Simulation summary

LuPS4 (P21/c); r2SCAN+rVV10 (remark: without LO-TO splitting); highest optical phonon frequency at Γ 639 cm⁻¹